DFT results

Within DFT-r2SCAN, an YGaF₆(001) slab in Fm3̄m (4.1 Å thick film) is found to have a surface energy per unit area of 0.81 J/m^2.

Within HISS, a CdZn₄S₅(100) slab in Imm2 (7.7 Å thick film) (remark: doubtful: it includes the strain energy of another functional's geometry) is found to have a surface energy per unit area of 0.48 J/m^2.

a Pd₂Ni₃GeSi₃(010) slab in Amm2 (5.4 Å thick film) was studied in vdW-DF3-opt2 (remark: doubtful: it includes the strain energy of another functional's geometry), where its surface energy per unit area equals 1.89 J/m^2.

a BaMg₃(110) slab in Fm3̄m (22.0 Å thick film) was studied in vdW-DF-cx (remark: doubtful: it includes the strain energy of another functional's geometry), where its surface energy per unit area equals 0.80 J/m^2.